Calculated properties

Formula; Space group; Case; Functional; Remark; Result
Al/Gd co-doped o-HfO2 (nonpolar Pbcn, 3.12 cation% Al, 3.12 cation% Gd, 1.56% of O sites vacant for charge compensation); -; fully relaxed Hf30AlGdO63 supercell, one special quasi-random structure; r2SCAN meta-GGA; not checked against measurements; "pseudocubic lattice parameter, shortest axis 4.935 angstrom; bpc (apc ≤ bpc ≤ cpc) 5.210 angstrom; longest cell edge in the pseudocubic setting 5.695 angstrom"
a-HfO2 slab with 6.7 surface OH per nm²; -; "reaction [C6H5N]H* + HfCp(NMe2)3 → [C6H5N]Hf(C5H5)(NMe2)2* + HNMe2 (HfCp(NMe2)3 = (cyclopentadienyl)tris(dimethylamido)hafnium) at a full inhibitor layer of aniline (bound by aniline + OH* → C6H6N* + H2O; 4.2 per nm²), less one molecule per cell,, lateral cell area: 1.19 nm²"; ωB97M-V//r2SCAN+rVV10; "not checked against measurements; one patch of a glass that a learned potential made; the separated products may be too high"; ΔEr for non-interacting reactants going to non-interacting products -0.23 eV
amorphous In-Zn oxide (In:Zn = 1:3); -; "In atom (with a share of the trapped electrons; neighbours O at 2.12, 2.14, 2.27 and 2.38 Å; nearest metal Zn at 2.61 Å; 5.52 Å from the defect) at interstitial H (charge -1; as a hydroxyl; nearest metals In at 2.3 Å, Zn at 2.4 Å, Zn at 2.6 Å, In at 2.7 Å and Zn at 2.7 Å)"; r2SCAN ΔSCF; "not checked against measurements; a learned potential made the glass; it may ionize in a larger cell; metals trap two of the electrons, and in HSE06 such forms are almost never as stable as charge +1; without the cell's charged background, about 0.2 eV higher per unit of positive charge"; In 3d core-level binding energy shift relative to the In average in the defect-free film -0.81 eV
the aqueous oxidation of the Si-Si bond of Si(OH)-Si at a corner of a ten-atom cage cut from silicon and capped with H, as on a (111) face (a cluster model of silicon) by H2O2; -; 3 further explicit waters, etchant at 1 mol/L, multistep oxidation; ωB97M-V/SMD//B3LYP-D4; this method missed its lab check; "electronic energy change on forming the reactant complex from the isolated reactants -38.3 kJ/mol; Eel(TS1) − Eel(separated reactants) for Si–O bond formation with H transfer 24.6 kJ/mol; electronic energy of INT1 (adduct) relative to the isolated reactants 22.3 kJ/mol; electronic energy of TS2 (H transfer) relative to the separated reactants 37.6 kJ/mol; electronic energy of the second intermediate (adduct) relative to the isolated reactants 19.4 kJ/mol; electronic energy of the third transition state relative to the separated reactants (Si-O forms, Si-Si breaks, O-O breaks and 2 H transfers) 33.1 kJ/mol"
N on O's site in amorphous In-Ga-Zn oxide (In:Ga:Zn = 10:1:1); -; at an O site originally bonded to Zn at 1.97 Å, In at 2.13 Å, Ga at 2.15 Å, In at 2.21 Å, Fermi level at the conduction band minimum, against ½N2 and ½O2; HISS; "a learned potential made the glass; not checked against measurements, and a related check on crystals missed; a single hole may be bound too weakly; one site in one model"; formation energy in charge state 0 4.74 eV
polar orthorhombic (Pca21) Hf0.5Zr0.5O2 with Ga on 12.5% of the cation sites and Nb on 12.5% of the cation sites; -; fully relaxed Hf12Zr12Ga4Nb4O64 supercell, one special quasi-random structure; r2SCAN+rVV10; "not checked against measurements; uncertain, as one strain is very soft"; "K_VRH 163 GPa; Hill average of the shear modulus, μH 91 GPa"
solid Ca(tmeda)(C2H12B2N)2 (C2H12B2N has SMILES [BH3-][N+]([BH3-])(C)C); -; 4 formula units per primitive cell of the P21/c molecular crystal; r2SCAN+rVV10//rev-vdW-DF2; the same calculation in rev-vdW-DF2 missed its lab check on differences between like compounds; "electronic sublimation energy (no vibrational corrections) 128.2 kJ/mol; sublimation enthalpy at 298 K from the static energy with a −2RT correction 123.2 kJ/mol"
amorphous InGaZnO_x (In/Ga/Zn molar ratio 2/1/1); -; "11 O atoms (those within 4 Å of the defect) at interstitial H (charge -1; as H on metal; nearest metals Zn at 1.6 Å, Zn at 1.7 Å, In at 2.6 Å, Ga at 2.9 Å and Zn at 3.2 Å)"; r2SCAN meta-GGA; "not checked against measurements; a learned potential made the glass; usually not the lowest form at this charge; includes a lasting rearrangement of the glass; without the cell's charged background, about 0.2 eV higher per unit of positive charge"; average defect-induced change in the initial-state O 1s binding energy of the same atoms -0.04 eV
a shorted capacitor of wurtzite Al0.67Sc0.33N (0001) between Zr(0001) electrodes; -; 8 cation planes thick, ordered alloy with zigzag chains of the rarer cation, hcp Zr strained to fit the film, single domain; LDA on r2SCAN+rVV10 geometries; "not checked against measurements; an interface reacted; a band edge may be pinned at the Fermi level"; internal electric field along the film normal (positive along the polarization) 0.3 MV/cm
the gas-phase dissociative ionization e⁻ + SnMe3(CF3) → SnMe3⁺ + CF3 + 2 e⁻; -; -; ωB97M-V//ωB97X-D3(BJ); not checked against measurements; thermochemical reaction threshold ΔE(0 K) 9.43 eV
one Zn atom on suspended single-layer 1H-MoS2 with a vacancy cluster of one Mo plus three nearest-neighbour S atoms, cut from the top face; -; as-landed position, atom supplied from below; r2SCAN+rVV10; this method missed its lab check; z − z_mid, with z_mid the mid-plane of the sheet 0.01 angstrom
OH on Se's site in free-standing monolayer 1T-ZrSe2; -; -; r2SCAN+rVV10; "depends on the cell's size; a lower bound, as the guest's own compounds aren't counted; not checked against measurements"; "neutral-defect formation energy (zirconium-rich, O from gaseous O2, H from gaseous H2) -4.33 eV; neutral-defect formation energy (selenium-rich, O from gaseous O2, H from gaseous H2) -2.09 eV"
amorphous Ga2O3; -; O atom (neighbours Ga at 1.84 Å (which has 5 O), Ga at 1.86 Å (4 O), Ga at 1.97 Å (6 O)), defect-free, quenched sample 3; r2SCAN ΔSCF; "not checked against measurements; a learned potential made the glass"; O 1s core-level binding energy shift relative to the O average in the defect-free film -0.66 eV
near-interface V_O at the cation-terminated In0.5Ga0.5As(001)/Al2O3 interface; -; 0.1 Å into the In0.5Ga0.5As from interface 1, the upper cation-terminated (001) face of In0.5Ga0.5As against Al2O3, total charge 0, reaction: the O vacancy + H2 → 2 H on its cations; r2SCAN+rVV10 + transition-state theory with a kT/h prefactor; "one path at one site in one model; an end point may not be fully relaxed; the path dips below its end; not checked against measurements"; "log10 of the ZPE-corrected reverse rate constant in s⁻¹ at 125 °C 3.5; log10 of the ZPE-corrected reverse rate constant in s⁻¹ at 400 °C 7.6"
amorphous InGaZnO_x (In/Ga/Zn molar ratio 4/1/1); -; "O atom (bonded to 1 In, 1 Ga and 1 Zn; 3.31 Å from the defect) at an O vacancy (charge +2; the missing O was bonded to 3 In and 1 Ga; nearest metals Ga at 1.6 Å, In at 2.1 Å, In at 2.5 Å, In at 2.8 Å and In at 3.3 Å)"; LAK on r2SCAN geometries; "such values missed their lab check; a learned potential made the glass"; ¹⁷O quadrupolar coupling constant C_Q 3.51 MHz
amorphous InGaZnO4; -; "O atom (bonded to 1 Ga and 3 Zn; to 1 Ga and 2 Zn without the defect; 2.98 Å from the defect) at an O vacancy (charge 0; the missing O was bonded to 2 In and 1 Zn; nearest metals Zn at 1.7 Å, In at 1.8 Å, In at 2.2 Å, Zn at 2.7 Å and Zn at 3.1 Å)"; HSE06 on r2SCAN geometries; "such values missed their lab check; a learned potential made the glass"; ¹⁷O quadrupolar coupling constant C_Q 3.61 MHz
a shorted capacitor of wurtzite Al0.67Sc0.33N (0001) between Re(0001) electrodes; -; 8 cation planes thick, ordered alloy with zigzag chains of the rarer cation, hcp Re strained to fit the film, abrupt single-domain model, at the interface that the polarization points toward; r2SCAN+rVV10; not checked against measurements; "distance between the film's outermost cation plane and the first electrode plane 2.48 angstrom; buckling of the interfacial electrode plane 0.19 angstrom; Q_Bader/A of the electrode's nearer half -4.24 e/nm²; average net Bader charge of the outermost N in the film -2.20 e; maximum protrusion of film nitrogen beyond the film's outermost cations -0.50 angstrom"
gas-phase ion-pair formation e⁻ + IrCp(CNMe) → IrCp⁺ + CNMe⁻ (as loosely held pieces) + e⁻; -; CNMe: methyl isocyanide; B2GP-PLYP-D3(BJ)//ωB97X-D3(BJ); "not checked against measurements; a ground state's spin is unsure"; thermochemical reaction threshold ΔE(0 K) 9.62 eV
N on O's site in amorphous In-Ga-Zn oxide (In:Ga:Zn = 1:4:1); -; at an O site originally bonded to Ga at 1.83 Å, Ga at 1.92 Å, Ga at 2.15 Å; DD-PBE0; "a learned potential made the glass; not checked against measurements, and a related check on crystals missed; a single hole may be bound too weakly; one site in one model; includes a lasting rearrangement of the glass"; "donor ionization energy (+/0) 1.37 eV; charge-state transition level (+/0) referenced to the VBM 2.76 eV"
amorphous In-Ga-Zn oxide (In:Ga:Zn = 2:1:2); -; "Zn atom (bonded to 5 O; 3.92 Å from the defect) at an O vacancy holding one H (charge +1; as H on metal; the missing O was bonded to 2 In and 2 Zn; nearest metals In at 2.1 Å, In at 2.3 Å, Zn at 2.5 Å, Zn at 3.1 Å and In at 3.7 Å)"; r2SCAN meta-GGA; "such values missed their lab check; a learned potential made the glass"; "⁶⁷Zn C_Q 25.5 MHz; quadrupolar asymmetry 0.61"
BaIrIn2; Cmcm; r2SCAN structure, axes a < c < b; r2SCAN + Boltzmann transport with a constant mean free path; "this method missed its lab check; so anisotropic that a polycrystal's value can lie far from the mean"; "effective carrier density derived from the magnitude of the averaged Hall coefficient at 295 K 3.53 ×10²² cm⁻³; μH/λ at 295 K (mean free path λ in nm) 0.841 cm²/Vs"
bare W(110); -; "MoO2Cl2 adsorbed on a full inhibitor layer of (dimethylamino)trimethylsilane (bound by SiMe3(NMe2) → SiC5H14N* + ½ H2; 2.0 per nm²), 1.48 nm² cell"; r2SCAN+rVV10; -; "shortest distance from the molecule's O to the surface's W 1.94 angstrom; z(Mo, precursor) − z(top heavy atom, undisturbed layer) -0.9 angstrom; adsorbate net charge from Bader analysis -1.14 e"
an isolated pair of neutral Ag and Pt atoms; -; lowest electronic state found, classical scattering by the repulsive part of the potential, Pt striking Ag at rest, by laboratory energy; scalar-relativistic r2SCAN; not checked against measurements; "nuclear contribution to the stopping cross section at 281 eV 697 eV Å²; nuclear contribution to the stopping cross section at 843 eV 1380 eV Å²; nuclear contribution to the stopping cross section at 2809 eV 2670 eV Å²; nuclear contribution to the stopping cross section at 8426 eV 4550 eV Å²"
AlCl3/Ru(0001); -; -; RPBE//rev-vdW-DF2; "the same calculation in rev-vdW-DF2 missed its lab check; some starts fell apart, so it may be short-lived"; "E_ads (negative if bound) -1.16 eV; E_f [reference phases: Al(s), HCl(g), H2(g)] -4.05 eV"
1T-Nb2CS2; -; r2SCAN-relaxed structure; r2SCAN with spin–orbit coupling + Boltzmann transport with a constant mean free path; "the same calculation in r2SCAN missed its lab check; without dispersion, so weakly bound layers or chains may lie too far apart; so anisotropic that a polycrystal's value can lie far from the mean; numerically unsure, as it hardly conducts in one direction"; "low-field Hall coefficient R0 for H ∥ a at T = 295 K -3.49 ×10⁻¹⁰ m³/C; low-field ordinary RH (295 K, H ∥ c) -6.23 ×10⁻¹⁰ m³/C; direction-averaged ordinary low-field Hall coefficient RH at 295 K (negative for electrons) -4.41 ×10⁻¹⁰ m³/C"
isolated neutral Cu–Ga diatomic system; -; lowest state found, referenced to the free atoms; scalar-relativistic Hartree-Fock; not checked against measurements; "pair potential V(r) at r = 0.25 Å 9297.3 eV; pair potential V(r) at r = 0.3 Å 6070.9 eV; pair potential V(r) at r = 0.35 Å 4102.7 eV; pair potential V(r) at r = 0.4 Å 2756.9 eV; pair potential V(r) at r = 0.45 Å 1914.1 eV; pair potential V(r) at r = 0.5 Å 1375.6 eV"
reaction GeCl2I(g) + e⁻ → GeCl2⁺(g) + I(g) + 2e⁻; -; -; PBE0-D3(BJ)//ωB97X-D3(BJ); not checked against measurements; thermochemical reaction threshold ΔE(0 K) 10.97 eV
a-SiO2 with 4.1 surface OH sites per nm²; -; "band of the Si-C stretch of CH2 bonded to C and Si (mixed with the skeletal bend at Si bonded to C, two Cl and O; one mode per cell) at the reacting site after the step O-H* + Si(nPr)Cl3 → O-Si(nPr)Cl2* + HCl, lateral cell size 1.5 nm²"; DFT (PBEsol); "one small patch, and a learned potential made the glass; the product may have lower forms"; average bond length for the stretching mode 1.844 angstrom
TiN; Fm-3m, cubic; (5 -1 1)-oriented surface, miscut from (100), not reconstructed, second most favorable edge in PBEsol at the middle of the chemical potential range, most undercoordinated atom Ti with 3 neighbors, 0.5 N atoms per period short of the bulk-plus-terrace count; r2SCAN+rVV10 on rescaled PBEsol geometries; "not checked against measurements; a single point with large forces left, so relaxing it would change the energy; run without spin, though a magnetic state lies lower"; specific surface energy (chemical potentials midway between the pure elements' limits) 2.76 J m⁻²
bare InP(110); -; O atom (bonded to H and C, and to In of the surface) of intact adsorbed EtOH, coverage 0.68 per nm²; r2SCAN ΔSCF on r2SCAN+rVV10 geometries; not checked against measurements; "core-level O 1s binding-energy shift (relative to O bonded to H and C in gaseous EtOH) -0.70 eV; initial-state part of the O 1s shift (relative to O bonded to H and C in gaseous EtOH) 1.94 eV; final-state (screening) part of the O 1s shift (relative to O bonded to H and C in gaseous EtOH) -2.64 eV"
Al0.67Sc0.33N (wurtzite), Zn content 4.17% and Ti content 4.17% of cation sites; -; fully relaxed Al28Sc16Ti2Zn2N48 supercell, one special quasi-random structure; r2SCAN+rVV10; this method missed its lab check; "in-plane optical dielectric constant (perpendicular to c) 5.21; ion-clamped dielectric constant parallel to c 5.54"
Si; Fd-3m; In on Si's site at the perfect 60° dislocation, Burgers vector 1/2⟨110⟩, line along ⟨110⟩, glide plane (111), core structure: glide set, with a 5/7 ring and its core atoms paired along the line, one defect per 15.4 Å of line; r2SCAN meta-GGA; "this method missed its lab check; the clean dislocation would itself be charged"; segregation energy to the dislocation for charge state -1, sign chosen so that positive means attraction 1.21 eV